Computed values

At the PBEsol level, a neutral Cu-on-Pd antisite in NbPdCu4 (space group F-43m) (24-atom cell, from the pure elements) shows an energy of formation of 1.20 eV.